Simulation summary

Within DFT-r2SCAN, Ge in bcc Mo at the Σ = 3 symmetric tilt boundary, GB plane (111), rotation axis [1$\bar{1}$0] (one solute per 0.69 nm² of GB, occupying the most loosely packed Mo site) (remark: this method missed its lab check) is found to have a segregation energy from a substitutional site in bulk Mo (negative if bound) of -0.48 eV.